| Formula | Case | Functional | Remark | NQCC C_Q for ¹⁷O [MHz] |
|---|---|---|---|---|
| In$_2$O$_3$ (amorphous) | O atom (bonded to 4 In; 3.25 Å from the defect) at an O vacancy (charge 0; the missing O was bonded to 3 In; nearest metals In at 1.5 Å, In at 1.8 Å, In at 3.0 Å, In at 3.6 Å and In at 3.7 Å) | HSE06 on r2SCAN geometries | such values missed their lab check; a learned potential made the glass; the sign means little, as η is near 1 | -2.54 |